First-principles data

MgScCu₂ (Fm3̄m)
functional: PBEsol
average volume per atom: 15.7 A^3/atom

La4Sn2O (I4/mmm)
functional: PBEsol
remark: without LO-TO splitting
ω_max(Γ): 364 cm⁻¹

Cd₅STe₄ (C2/m)
functional: rMS-RPBEl
density of states within about 0.4 eV of the Fermi energy: 0.314 states/eV per atom

FePbO₃ (R3̄), 2D sheet, 1 layer thick
functional: TASK
density of states within about 0.2 eV of the Fermi energy: 0.210 states/eV per atom
near-EF spin polarization: 100 %
largest atomic spin magnetic moment: 3.695 μB

Na₂TlAs(010) surface (P2₁/m), t_film = 6.8 Å
functional: LDA
electron affinity: 2.82 eV

MgFeIr2 (Fm-3m)
functional: PBEsol
lowest ω_opt(Γ) (< 0 if imaginary): 145.9 cm⁻¹

TaPt(110) surface (P4/nmm), t_film = 9.4 Å
functional: HSE12s
density of states within about 0.2 eV of the Fermi energy: 0.651 states/eV per atom

Sc₂In₃GaN₆(100) surface (C2/m), t_film = 14.4 Å
functional: WC
work function: 3.82 eV

TiNb7 (I4/mmm), Hf substituting for Nb (site 1 of 3), 1 in 28
functional: r2SCAN
density of states within about 0.4 eV of the Fermi energy: 1.464 states/eV per atom

CuGa₂Te₄, (101) surface slab, thickness: approx. 10 Å, indexing: ordered cell
functional: HSE06
density of states within about 0.2 eV of the Fermi energy: 0.429 states/eV per atom

CrFeCo₂ (I4̄m2)
functional: r2SCAN
remark: doubtful
density of states within about 0.4 eV of the Fermi energy: 0.795 states/eV per atom
near-EF spin polarization: -60.25 %
largest atomic spin magnetic moment: 2.959 μB

CsTe2O6 (Fd-3m), neutral Te interstitial, 36-atom cell, from the pure elements
functional: PET-OMat-S (machine-learned potential)
energy of formation: 2.38 eV

Sc2Hf2Co3 (R-3m), (10-11) surface, 11.2 Å film
functional: HSE06
computed Eg: 0.00 eV

Ti4CrPd3 (P4/mmm), (110) surface, 10.3 Å film
functional: GAM
remark: doubtful
work function: 3.90 eV

MnFe₂PdNi₂(110) surface (P4/mmm), t_film = 5.5 Å
functional: HSE06
work function: 4.46 eV

PdAl (P2₁3), Co substitutional on Pd, site fraction 1/16
functional: r2SCAN+rVV10
ΔE_sub: 1.52 eV